Computed values

## a-Ga2O3, Ga atom (bonded to 5 O; 3.92 Å from the defect) at an O vacancy (charge 0; the missing O was bonded to 4 Ga; nearest metals Ga at 1.5 Å, Ga at 1.8 Å, Ga at 2.3 Å, Ga at 2.3 Å and Ga at 3.4 Å)
DFT (r2SCAN) results
remark: not checked against measurements; a learned potential made the glass; with the core hole its sign may differ
initial-state Ga 1s core-level shift (CLS) from the mean Ga binding energy in the defect-free film: -0.27 eV
Ga 1s binding energy shift in the initial-state approximation, relative to the same atom without the defect: -0.06 eV